Calculated properties

Within r2SCAN+rVV10, one H2O molecule in non-crystalline Ga2O3 (at one cell's bottleneck, centred 1.86 Å from the nearest atom of the undisturbed glass, closest contact H to O 1.37 Å) (remark: not checked against measurements; a learned potential made the glass; for the intact gas, which may also react with the glass; the gas reacts beyond the saddle; one of the path's saddles is unconfirmed, so the barrier may be too low; a lower site may be missing) is found to have an Ea for diffusion (highest transition state on the easiest route through the glass vs. the most stable site) of 2.61 eV. zb-Al0.83Sc0.17N:Y with Y on 2.08% of cation sites (stress-free, one quasi-random Al39Sc8YN48 cell) was studied in r2SCAN+rVV10 (remark: not checked against measurements), where its cell parameter a equals 4.466 Å. Within r2SCAN, As on Si's site next to S on O's site in alpha-quartz SiO2 (space group P3221) (charge +1) is found to have a Bader atomic charge at a single O site (distance to defect centre: 3.8 Å) of -1.62 e. Within PBE0-D3(BJ)//ωB97X-D3(BJ), the gas-phase dissociative electron attachment e⁻ + BH3(NCMe) → BH2(NCMe) + H⁻ (NCMe: acetonitrile) (remark: not checked against measurements) is found to have a 0 K thermochemical threshold energy of 2.42 eV. Be-doped rock-salt MgO (5 Be replacing Mg in 16 formula units) (one quasi-random cell, stress-free, space group P1) was studied in DD-PBE0 on r2SCAN+rVV10 geometries (remark: not checked against measurements), where its computed energy gap equals 8.02 eV. Within r2SCAN+rVV10, HfO2:Si (Pca2₁, Si on 6.25% of cation sites) ((001) film at +1% biaxial strain, one quasi-random Hf30Si2O64 cell, uniform polarization reversal with oxygen crossing the cation planes, through Pbcm) (remark: this method missed its lab check; the polar phase is strongly distorted; real films switch at far lower fields) is found to have a forward-switching intrinsic Ec, from the steepest gradient of the energy–polarization path of 21.0 MV/cm and an intrinsic coercive field from max. dE/dP along the path, backward switching of 22.3 MV/cm. the aqueous cleavage of the B-N bond of B(OH)2-NHBH2 (a cluster model of boron nitride) by HF (3 further explicit waters, etchant at 1 mol/L, associative path) was studied in ωB97M-V/SMD//B3LYP-D4 (remark: this method missed its lab check), where its Gibbs energy of activation at 25 °C taken as the largest increase from the reactants or any preceding minimum equals 68.9 kJ/mol, its log10 k (Eyring, per bond, k in s⁻¹, 25 °C, 1 M etchant) equals 0.7 and its base-10 logarithm of the second-order rate constant per bond in L/(mol·s) from the Eyring equation at 25 °C and infinite dilution equals 0.7. HfSn (space group #198) (r2SCAN structure) was studied in PBEsol + Boltzmann transport with a constant relaxation time (remark: the same calculation in r2SCAN missed its lab check on Hall coefficients for a constant mean free path; the lattice has imaginary phonons at 295 K in one or more functionals), where its normal Hall coefficient at 295 K (low field, negative for n-type conduction) equals 1.68 ×10⁻¹⁰ m³/C. Within rev-vdW-DF2, the elementary step cyclo[CH(SiCl)CHCHCHCH]* → C5H5* + SiCl* on TiSi(210) (Si termination, cell axes b < c < a) (remark: this method missed its lab check; the saddle has no imaginary mode on a rigid slab) is found to have an activation energy (Ea) relative to the adsorbed reactant state of 0.36 eV. One H2 molecule in non-crystalline InGaZnO4 (at one cell's bottleneck, in a ring of 3 Ga, 1 In and 4 O atoms, centred 1.88 Å from the nearest atom of the undisturbed glass, closest contact H to O 1.95 Å) was studied in transition-state theory on r2SCAN+rVV10 (remark: not checked against measurements; a learned potential made the glass; for the intact gas, which may also react with the glass; uncertain by an order of magnitude or more; a real film may be far more permeable), where its log10 P at 25 °C for that cell (dilute-gas permeability P in mol/(m·s·Pa)) equals -43.7, its log10 P at 200 °C for that cell (dilute-gas permeability P in mol/(m·s·Pa)) equals -32.6 and its log10 P at 400 °C for that cell (dilute-gas permeability P in mol/(m·s·Pa)) equals -27.0. A Zn atom (bonded to 5 O; to 4 O without the defect; 3.38 Å from the defect) at an O vacancy (charge +2; the missing O was bonded to 1 In and 3 Zn; nearest metals Zn at 2.0 Å, Zn at 2.3 Å, In at 2.6 Å, Zn at 2.7 Å and Zn at 3.3 Å) in amorphous oxide of In and Zn in the atomic ratio 1:3 was studied in HSE06 on r2SCAN geometries (remark: such values missed their lab check; a learned potential made the glass), where its zinc-67 quadrupolar coupling C_Q equals 19.0 MHz. a neutral Fe atom interacting with a neutral Tc atom in vacuum (lowest electronic state found, relative to the separate atoms) was studied in scalar-relativistic CCSD(T) (remark: not checked against measurements), where its interatomic potential at 0.3 Å equals 7324.1 eV, its interatomic potential at 0.35 Å equals 4900.3 eV, its interatomic potential at 0.4 Å equals 3415.0 eV, its interatomic potential at 0.45 Å equals 2437.8 eV, its interatomic potential at 0.5 Å equals 1783.4 eV and its interatomic potential at 0.6 Å equals 990.4 eV.